First-principles data

GeS2 (I-42d, tetragonal), Te_S, 3.12% Te by HISS => theoretical largest gap near E_F 3.425 eV, theoretical highest occupied to lowest unoccupied eigenvalue gap 3.425 eV; vs experiment: undoped GeS2 (amorphous, glass): optical gap = 3.2 eV (approximate)
chalcopyrite SnZnAs2, Ti_Sn, 10% Ti by LDA => theoretical largest gap near E_F 0.270 eV, theoretical highest occupied to lowest unoccupied eigenvalue gap 0.270 eV; vs experiment: undoped SnZnAs2 (chalcopyrite, I-42d): band gap = 0.73 eV (300 K)